crystal  case  method  remark  result
B-substituted wurtzite GaN (6.25% cation-site substitution)  zero stress, single Ga45B3N48 SQS, homogeneous polarization switching via the nonpolar h-BN-like phase  LDA  the same calculation in r2SCAN+rVV10 missed its lab check; real films switch at far lower fields  intrinsic coercive field from the maximum slope of the switching path, forward 39.2 MV/cm; intrinsic switching field from the maximum slope of the energy path, backward 39.2 MV/cm
Pca21-phase ZrO2 doped with 6.25% Y and 3.12% Ti (cation-site basis) and containing 1.56% compensating O vacancies (O-site basis)  stress-free, one SQS (Zr29Y2TiO63), homogeneous switching, polar layers become spacers and spacers become polar  PBEsol  the same calculation in r2SCAN+rVV10 missed its lab check; real films switch at far lower fields  intrinsic coercive field from the maximum slope of the switching path, forward 6.7 MV/cm; intrinsic switching field from the maximum slope of the energy path, backward 5.9 MV/cm
perovskite superlattice with SrTiO3 and BaZrO3 layered parallel to the (001) plane  period of 2 + 2 cation planes, relaxed to zero stress, Pc symmetry  r2SCAN+rVV10  not checked against measurements  mean distance between zirconium and its coordinating neighbours 2.084 Å; shortest Zr bond length 2.051 Å; ECoN(Zr) 6; largest deviation of Zr from its ideal lattice site 0.16 Å; largest deviation of O from its ideal lattice site 0.50 Å
gaseous Cu(nacnac)(PH3)  name: (N,N'-dimethyl-2,4-pentanediiminato)(phosphine)copper  binary-encounter-Bethe (BEB) theory on Hartree-Fock orbitals with an ωB97M-V threshold  not checked against measurements; Hartree-Fock's electronic state may differ from DFT's  maximum total electron-impact ionization cross section 27.8 Å²; energy of the electron-impact ionisation cross-section maximum 82 eV
Si-Ge bond oxidation by HO2⁻(aq) (Si(OSiH3)3-GeH3 cluster, model for SiGe under native oxide)  microsolvated by 3 additional H2O, c(etchant) = 1 mol/L, oxidation in multiple steps  ωB97M-V/C-PCM//B3LYP-D4  this method missed its lab check; the change with temperature is unreliable; ωB97M-V's barriers for Ge and SiGe are far above those from measured etch rates  lg(k/s⁻¹) per bond from Eyring theory at 80 °C and c(etchant) = 1 mol/L 6.3
the reaction Mo(PF3)6(g) + 2 SiH2I2(g) → MoSi2(s) + 6 PF3(g) + 4 HI(g)  -  r2SCAN+rVV10//rev-vdW-DF2  this method missed its lab check, putting depositions too far uphill  reaction energy (electronic) 5.34 eV; reaction free energy ΔG(T = 200 °C, pi = 1 bar for each gas) -0.25 eV; reaction free energy ΔG(T = 300 °C, pi = 1 bar for each gas) -1.28 eV; reaction free energy ΔG(T = 400 °C, pi = 1 bar for each gas) -2.31 eV
aqueous reaction of HF with Si(NH2)3–NHSiF3 (a molecular model of silicon nitride) to cleave the Si–N linkage  3 additional explicit water molecules, 1 M etchant, associative mechanism  LC-ωPBE-D3(BJ)/SMD//B3LYP-D4  this method missed its lab check  TS4 Gibbs energy ΔG referenced to the separate reactants at 25 °C (Si–N bond rupture) 18.9 kJ mol⁻¹; ΔG of the product complex vs. separated reactants (25 °C) -70.7 kJ mol⁻¹
Ta(NMe2)5 adsorbed on fluorinated monoclinic HfO2(001), with 7.6 bridging F per nm²  molecular adsorbate, areal density 0.95 nm⁻²  r2SCAN+rVV10  not checked against measurements; one of several forms of this termination; the surface is metastable, as it has a lower form  adsorption energy (negative if bound) -1.35 eV
reaction Ni(dmap)2* → Ni(CH3N(CH3)CHCH(CH3)O)(dmap)* + H* on Ni/Si-terminated NiSi(111) precovered with 2.6 Si per nm²  1.54 nm² cell, dmap: 1-dimethylamino-2-propoxide  RPBE//rev-vdW-DF2  -  reaction barrier measured from the adsorbed reactant 2.41 eV; TS energy vs. gas-phase reactant 2.11 eV
amorphous Al2O3 with 7.2 OH per nm²  HCOOH adsorbed, 1.11 nm² cell  rev-vdW-DF2//r2SCAN+rVV10  not checked against measurements; includes a surface proton's move; one patch of a glass that a learned potential made; the slab has a lower form  molecular E_ads, negative for exothermic adsorption -1.15 eV
WOBr3/W(110) adsorption system  -  rev-vdW-DF2  a bond is so stretched that an adsorbate may be little more than its pieces; some starts fell apart, so it may be short-lived  ΔE_ZPE,ads 0.02 eV; net Bader charge of the adsorbate -1.34 e; ΔΦ upon adsorption (1 adsorbate per 1.14 nm²) -0.43 eV; ω_max of the adsorbate (harmonic) 690 cm⁻¹
otherwise H-covered Ge(110)  reaction SiH3CH3(g) → SiH2CH3* + H* (dissociative adsorption) at two bonded surface atoms (bare Ge and bare Ge), 1.36 nm² cell  r2SCAN+rVV10  not checked against measurements  adsorption energy before reaction (negative if bound) -0.41 eV; ΔE_rxn from the separated reactants to the product -1.67 eV
3C-SiC  iodine-on-carbon substitution, charge state +3, free-carrier scattering neglected, defect concentration 1 × 10²⁰ cm⁻³, T = 300 K, RTA  r2SCAN + T-matrix and Boltzmann transport  this method missed its lab check on dopants that give free carriers; the defect's scattering is probably a little low; may not be converged in the phonon mesh  frequency below which phonons carry 50% of the heat 2.0 THz; phonon mean free path Λ corresponding to a normalized cumulative thermal conductivity of 50% 1500 nm
the aqueous cleavage of the Ge-O bond of Ge(OGeH3)(OH)2-OGeH3 (a cluster model of GeO2) by H2O2 (keeping its O-O bond)  3 further explicit waters, etchant at 1 mol/L, associative path  r2SCAN-D4/SMD//B3LYP-D4  this method missed its lab check  ΔGRC relative to isolated reactants (T = 25 °C) 8.9 kJ mol⁻¹; free energy of activation from the separated reactants to the first transition state at 25 °C (Ge–O bond formation with 3 hydrogen transfers) 52.7 kJ mol⁻¹; Gibbs free energy of the first intermediate (adduct) relative to the separated reactants at 25 °C 28.0 kJ mol⁻¹; relative free energy at 25 °C of the adduct formed as the second intermediate, with the sum of the isolated reactants set to zero 27.9 kJ mol⁻¹; ΔG_TS2 relative to the free reactants (Ge-O breaking, T = 25 °C) 41.1 kJ mol⁻¹; ΔG of the product complex vs. separated reactants (25 °C) 33.1 kJ mol⁻¹
monoclinic Ga2O3  sulfur-on-oxygen substitution, 3-fold O site (2 Ga_oct neighbors), q = 0, n_def = 1e20 cm⁻³, isotropic average  HSE06 (partly with r2SCAN force constants) + T-matrix and Boltzmann transport  the same calculation in r2SCAN missed its lab check  LTC at room temperature with a 20 nm boundary MFP 5.24 W/(m K); LTC at room temperature with a 100 nm boundary MFP 8.32 W/(m K); LTC at room temperature with a 1000 nm boundary MFP 12.5 W/(m K)
the aqueous cleavage of the Si-N bond of SiF3-NHSiH3 (a cluster model of silicon nitride) by F⁻ with NH4⁺  3 further explicit waters, etchant at 1 mol/L, its parts already together, associative path  DLPNO-CCSD(T)/CBS//B3LYP-D4 plus ωB97M-V/SMD solvation  this method missed its lab check; ωB97M-V's Si-N barriers are far below those from measured etch rates  overall free-energy barrier ΔG‡ (25 °C, largest climb from the reactants or any earlier minimum) 43.3 kJ mol⁻¹; lg(k/s⁻¹) per bond from Eyring theory at 25 °C and c(preassociated etchant) = 1 mol/L 5.2